First-principles data

Within r2SCAN+rVV10, C18H12N4 (P-1) (at 2 GPa) is found to have a reciprocal of the direction-averaged inverse hole effective mass of 0.520 m_e.

CO2-III (+2.4% strain along [100], no Poisson relaxation) was studied in rev-vdW-DF2, where its reciprocal of the direction-averaged inverse hole effective mass equals 3.029 m_e, its total energy per atom referenced to zero strain equals -0.001 meV/atom and its σ (uniaxial, tension positive) equals 0.349 GPa.

Within vdW-DF2, trigonal LaPbNaBr6 (P3, no. 143) is found to have a reciprocal of the direction-averaged inverse hole effective mass of 1.220 m_e.

CdGa4As4Se (Cm) was studied in DFT (PBEsol) (remark: doubtful: it relaxed to a cell whose proportions differ from the given one's by over 8%), where its reciprocal of the direction-averaged inverse hole effective mass equals 0.052 m_e.

AlB4N5 (I-4m2) (-0.5% biaxial strain in the (100) plane) was studied in TASK, where its reciprocal of the direction-averaged inverse hole effective mass equals 0.963 m_e.

rhombohedral SnCdO3 (R-3c, no. 167) was studied in DFT-LDA, where its reciprocal of the direction-averaged inverse hole effective mass equals 2.117 m_e.

Within DFT (r2SCAN), hexagonal WTe2 (P-6m2, no. 187) (remark: doubtful) is found to have a reciprocal of the direction-averaged inverse hole effective mass of 0.585 m_e.

triclinic C12H36Cl12O6S6Tc3 (P-1, no. 2) (P = 3 GPa) was studied in rVV10 (remark: doubtful), where its reciprocal of the direction-averaged inverse hole effective mass equals 4.862 m_e.

Within r2SCAN+rVV10, monoclinic C4H10Cl2N10Zn (C2/c, no. 15) (P = 12 GPa) (remark: doubtful) is found to have a reciprocal of the direction-averaged inverse hole effective mass of 3.001 m_e.

monoclinic WMoHf2O10 (Pm, no. 6) was studied in DFT (PBEsol) (remark: doubtful), where its reciprocal of the direction-averaged inverse hole effective mass equals 2.554 m_e.

Within r2SCAN+rVV10, triclinic C10H14N4NiO10 (P-1, no. 2) (remark: doubtful) is found to have a reciprocal of the direction-averaged inverse hole effective mass of 4.765 m_e.

tetragonal Sb3Cl14Br (I4/m, no. 87) was studied in DFT (r2SCAN) (remark: doubtful), where its reciprocal of the direction-averaged inverse hole effective mass equals 5.543 m_e.

monoclinic GeIBr2 (C2/m, no. 12) was studied in TASK, where its reciprocal of the direction-averaged inverse hole effective mass equals 2.175 m_e.

monoclinic ordered SnS1.5Se0.5 (C2/m, no. 12) was studied in rev-vdW-DF2 (remark: doubtful), where its reciprocal of the direction-averaged inverse hole effective mass equals 0.786 m_e.

orthorhombic Zn4MgS4Se (Imm2, no. 44) was studied in vdW-DF3-opt2, where its reciprocal of the direction-averaged inverse hole effective mass equals 0.429 m_e.

orthorhombic TlCs2Br3 (Immm, no. 71) was studied in DFT (PBEsol) (remark: doubtful), where its reciprocal of the direction-averaged inverse hole effective mass equals 1.211 m_e.

Within rMS-RPBEl, cubic Kr (Im-3m, no. 229) (remark: doubtful) is found to have a reciprocal of the direction-averaged inverse hole effective mass of 3.272 m_e.

Within rVV10, triclinic C18H10F3NO6S4 (P-1, no. 2) (P = 2 GPa) (remark: doubtful) is found to have a reciprocal of the direction-averaged inverse hole effective mass of 3.861 m_e.

monoclinic HfGeN2O (Cc, no. 9) (-1.5% (001) biaxial strain, out-of-plane dimension fixed) was studied in TASK, where its reciprocal of the direction-averaged inverse hole effective mass equals 2.709 m_e.

Within DFT (r2SCAN), GeSnSTe (R3m) (remark: doubtful) is found to have a reciprocal of the direction-averaged inverse hole effective mass of 0.376 m_e.

InAl4P4N (Imm2) was studied in DFT (PBEsol) (remark: doubtful), where its reciprocal of the direction-averaged inverse hole effective mass equals 0.382 m_e.

trigonal Pb3STe2 (P3m1, no. 156) was studied in DFT (PBEsol), where its reciprocal of the direction-averaged inverse hole effective mass equals 0.362 m_e.

Within GLLB-SC, elpasolite BiAgCs2Cl6 ((001) in-plane biaxial strain of -1.5%) is found to have a reciprocal of the direction-averaged inverse hole effective mass of 0.475 m_e.

tetragonal ZnSn2Mg3O6 (P4mm, no. 99) (P = 1.5 GPa) was studied in rev-vdW-DF2, where its reciprocal of the direction-averaged inverse hole effective mass equals 1.904 m_e.